First-principles data

formula, system, theory, remark, result
gas-phase reaction VO(OEt)3 → VO(OEt)2 + OEt, -, r2SCAN-D4//PBE0-D3(BJ), not checked against measurements, reaction enthalpy for bond cleavage at 298 K 367.0 kJ/mol
cyclo[C(CCH)CHCHCHCHCH]* + * → cyclo[C(CCH)CCHCHCHCH]* + H* over Mo(110), -, RPBE//rev-vdW-DF2, -, "forward barrier E_a,fwd, referenced to the adsorbed reactant 1.06 eV; transition-state energy referenced to the vapor-phase reactant -2.44 eV"
"bare cubic TaN(100), distorted", "N atom (in N2; bonded to N) of reacted N2O (split into N2 (on Ta) and O (on Ta)), coverage 0.65 per nm²", r2SCAN+rVV10, "the thin slab distorts; the surface is metastable, as it has a lower form; other products may be lower", N–N bond length 1.11 Å; Δz above the uppermost heavy atom of the adsorbate-free surface 2.6 Å
diamond-cubic Ge (Fd-3m) with 3.12% of its atoms replaced by B (1.4×10²¹ cm⁻³), "periodic dopants in charge state q = 0, undoped lattice parameters from r2SCAN, w/o SOC, CB edge taken as E_c(L)", HSE06 on r2SCAN geometries, this method missed its lab check, "band-filling shift of the absorption edge for as many holes in the rigid bands of the dopant-free host 0.883 eV; m_opt (pristine host, rigid-band model, equal hole density) 0.318 m₀; unscreened plasma energy of the undoped host in the rigid-band approximation at the same hole concentration 2.44 eV"